With r2SCAN, we obtain for H at the Σ9 (111)/(-1-15)[1-10] asymmetric tilt grain boundary in fcc Cu (one solute atom per 1.00 nm²) (remark: not checked against measurements) an interstitial free-surface segregation energy relative to bulk Cu, solute left where the cleavage places it (negative when bound) of -0.74 eV.